Computed values

near-interface O vacancy in Al2SiO5/GaN(0001), 1.5 Angstrom into the amorphous Al2SiO5 layer from interface 2, the N-face (000-1) GaN/Al2SiO5 interface, site bonded to 2 Al, 1 Si / hybrid DFT (HSE06) (remark: one site in one model; a metastable level; this method missed its lab check; includes rebonding) / ε_vert(+1→0) − E_VBM(GaN) 3.74 eV / E_rel (q: +1 → 0, after the vertical transition) 1.67 eV / ε_vert(0→+1) − E_VBM(GaN) 0.23 eV / E_rel (q: 0 → +1, after the vertical transition) 1.85 eV / mass-weighted atomic displacement on charge capture or emission, ΔQ (+1/0) 12.2 amu^½ Å
Mo(110) surface with a 1/2 ML (2×1) oxygen overlayer in threefold sites, Zr atom (in C9H24N3Zr; bonded to 3 N, H and C, and to 2 O of the surface) of reacted Zr(NEtMe)4 (split into C9H24N3Zr (on Mo and O) and C3H8N (on Mo)), coverage 0.55 × 10¹⁴ cm⁻² / r2SCAN ΔSCF on r2SCAN+rVV10 geometries (remark: its lab check passed, but had no case like this; its calibration, in a metal, may not carry over; other products may be lower; less sure for a transition metal in a compound) / Zr 3d5/2 binding energy (referenced to the Fermi level, calibrated to one measured line) 180.53 eV
amorphous In-Ga-Zn oxide (In:Ga:Zn = 3:1:1), H atom (neighbours Ga at 1.58 Å (which has 4 O); nearest O at 2.53 and 2.60 Å; H at 1.77 Å) at an O vacancy holding two H (charge +2; as one H on metal and a hydroxyl; the missing O was bonded to 1 In and 2 Ga; nearest metals Ga at 1.9 Å, Ga at 2.2 Å, In at 2.8 Å, In at 3.4 Å and In at 3.5 Å) / HSE06 on r2SCAN geometries (remark: such values missed their lab check, which had only other elements; a learned potential made the glass) / ²H quadrupole coupling C_Q (eQV_zz/h) 0.073 MHz / quadrupole asymmetry parameter η 0.04
a-InGaO (In:Ga = 1:2), O atom (bonded to 2 In and 1 Ga at 1.85 to 2.12 Å), sample 4, generated by quenching, no defect introduced / r2SCAN with semicore states (remark: such values missed their lab check; a learned potential made the glass) / ¹⁷O QCC (C_Q) 5.21 MHz
Rh(CH2CHCHCH2)Cp adsorbed on Rh(100) / detailed balance with unit sticking on optB88-vdW//rev-vdW-DF2 (remark: the same calculation in rev-vdW-DF2 missed its lab check on binding energies; an adsorbate's ring lies on the surface, and has nearly left its metal) / log10 k_des(200 °C) in s⁻¹ -23.6 / log10 k_des(300 °C) in s⁻¹ -16.3 / log10 k_des(400 °C) in s⁻¹ -11.2
zircon-type HfSiO4, Co on the Hf site (Co_Hf), charge -2, spin 3/2, about Cs symmetry, nucleus: O with 1 Si at 1.61 Å, 1 Hf at 2.16 Å and 1 Co at 2.19 Å, 2.19 Å from the atom with the most spin / hybrid DFT (HSE06) / ¹⁷O HFC principal value A_ii (lowest in magnitude) -9.59 MHz / ¹⁷O principal hyperfine coupling constant (middle by magnitude) -9.76 MHz / oxygen-17 hyperfine interaction tensor eigenvalue farthest from zero -14.7 MHz / A_iso^core(¹⁷O) 0.59 MHz
HfO2(-111) (monoclinic, clean surface), surface Hf atom (bonded to 6 O, and to Cl of the adsorbate; 1.3 Å below the adsorbate-free surface's top heavy atom; one of 3 alike) beside reacted SiMe2Cl2 (split into C2H6ClSi (on Hf and O) and Cl (on Hf)), coverage 0.76 × 10¹⁴ cm⁻² / r2SCAN on r2SCAN+rVV10 geometries (remark: other products may be lower) / ground-state partial charge on Hf from Bader analysis 2.62 e / final-state Bader charge of Hf, including the core-hole charge 2.74 e / max–min spread in initial-state Hf 4f7/2 chemical shifts among like atoms 0.43 eV
F-43m phase of BP with Cd-for-B substitution at 6.25% of the B positions (doping level 2.7×10²¹ cm⁻³), without spin-orbit coupling, periodic arrangement of neutral dopant atoms, undoped bulk r2SCAN cell dimensions / DFT (r2SCAN) (remark: not checked against measurements; its carriers are neither clearly free nor bound; the valence band edge is ill-defined) / computed mean height above the valence band edge of the impurity band in the forbidden gap 0.16 eV / computed low-energy edge of the impurity band in the forbidden gap, measured from the VB top -0.25 eV / computed top of the impurity band in the band gap, measured from the valence band maximum 0.71 eV / in-gap impurity band filling 59 % / dopant (Cd) contribution to the in-gap defect band 14 % / projection of the in-gap impurity band onto the atoms adjacent to Cd 33 %
amorphous In2O3, O atom (neighbours In at 2.08 Å (which has 5 O), In at 2.16 Å (5 O), In at 2.23 Å (5 O), In at 2.24 Å (4 O); 2.61 Å from the defect) at an O vacancy (charge 0; the missing O was bonded to 4 In; nearest metals In at 1.7 Å, In at 2.0 Å, In at 2.3 Å, In at 2.7 Å and In at 3.4 Å) / DFT (r2SCAN) (remark: not checked against measurements; a learned potential made the glass; with the core hole its sign may differ) / initial-state contribution to the O 1s binding energy shift from the average over O atoms in the defect-free film 0.73 eV / initial-state O 1s core-level binding energy shift relative to the same atom in the defect-free structure 0.25 eV
amorphous mixed oxide of indium, gallium and zinc in the atomic proportions 3:2:1, In atom (bonded to 6 O at 2.09 to 2.28 Å), sample 8, generated by quenching, no defect introduced / LAK on r2SCAN geometries (remark: such values missed their lab check, which had only other elements; a learned potential made the glass) / ¹¹⁵In nuclear quadrupole coupling constant (C_Q) -194 MHz
cation-codoped polar orthorhombic HfO2 containing Y (3.12% of cation sites) and P (3.12% of cation sites), relaxed lattice parameters and positions (zero stress), one Hf30YPO64 SQS, no configurational averaging / DFT (r2SCAN) (remark: not checked against measurements) / VRH bulk modulus 201 GPa / G_H 103 GPa
α-Al2O3 in R-3c, Si–C defect pair (Si_Al–C_O), charge +1, C1 symmetry, atom: the defect's C, with 1 Si and 3 Al as neighbours / DFT (r2SCAN) / on-site force constant along the stiffest axis (all other atoms fixed) 31.6 eV/Å² / on-site force constant along the intermediate principal axis (all other atoms fixed) 15.3 eV/Å² / lowest eigenvalue of the single-atom Hessian (all other atoms frozen) 8.80 eV/Å²